cubic NbTaNaKO6 (#216)
functional: MACE-MPA-0+D3(BJ) (machine-learned potential)
remark: doubtful: the cell and its end members may not have kept one structure
enthalpy of mixing ΔH_mix from the Fm-3m end members K2TaNbO6 and Na2TaNbO6: 3.647 meV/atom